Computed values

formula	system	method	remark	log10 of the forward rate constant in s⁻¹ (200 °C)	log10 of the forward rate constant in s⁻¹ (300 °C)	log10 of the forward rate constant in s⁻¹ (400 °C)	log10 of the reaction probability per collision from the gas (300 °C)
the reaction Si3H8* → SiH3SiHSiH3* + H* on Ni-terminated δ-Ni2Si(100) (axes b < a < c) precovered with 13.4 Si per nm²	1.05 nm² cell	harmonic transition-state theory on r²SCAN+rVV10//rev-vdW-DF2	the same calculation in rev-vdW-DF2 missed its lab check on clean surfaces' barriers	9.8	10.2	10.6	-1.4